Computed values

## wz-GaN with a cation-site Gd concentration of 33.3%, (0001)-oriented film at -2% biaxial strain, single Ga₃₂Gd₁₆N₄₈ special quasirandom structure, lowest unconstrained polarization-switching path found for 48 formula units
HSE06 on r2SCAN+rVV10 geometries results
remark: 4f levels left out
theoretical band gap (at the transition state): 2.96 eV

## Sr/Si co-doped rocksalt GaN with 4.17% Sr and 4.17% Si on the cation sites, zero stress, one Ga₄₄Sr₂Si₂N₄₈ special quasirandom structure (SQS)
HSE06 on r2SCAN+rVV10 geometries results
remark: this method missed its lab check
theoretical band gap (counting any defect levels): 1.63 eV